Simulation summary

We ran r²SCAN on KZn₂BSe₃Cl₂ (R32) and found that its V/N is 26.5 Å^3/atom.

We ran PET-OMAD-S (machine-learned potential) on Al₂CO (I-42d) and found that its V/N is 11.2 Å^3/atom.

We ran HSE06 on TiWPtAl₃ (Amm2) (-3% [010] uniaxial strain) and found that its V/N is 14.9 Å^3/atom.

When Mg₂ZnCu₂O₅ (Imm2) is calculated with PBEsol, the V/N is 11.6 Å^3/atom.